Simulation summary

Crystal	Space group	Functional	Lattice thermal conductivity at 300 K by Slack's formula [W/(m K)]
mullite-type PbAlO(BO3)	-	Slack's formula on r²SCAN's elastic constants	3.8
monoclinic NbS2Cl2	C2/m, monoclinic	Slack's formula on r²SCAN+rVV10's elastic constants	1.9